Simulation summary

| Crystal | Symmetry | Case | Theory | Remark | Result |
|---|---|---|---|---|---|
| AuPd₂La | Pmma | - | HISS | - | density of states within about 0.2 eV of the Fermi energy 0.241 states/eV per atom |
| Y₈Te | P-62m | bismuth incorporated on the yttrium sublattice (12-fold site), sublattice concentration 1/24 | LDA | doubtful: it includes the strain energy of another functional's geometry | energy of substitution -0.88 eV |
| In₂CuNi₂ | P-3m1 | (10-10) slab, thickness t = 10.7 Å | N12 | - | work function Φ 3.91 eV |
| ScYN₂ | Cmmm | carbon incorporated on the nitrogen sublattice (site 4 of 4), sublattice concentration 1/24 | r2SCAN+rVV10 | - | energy of substitution 4.25 eV |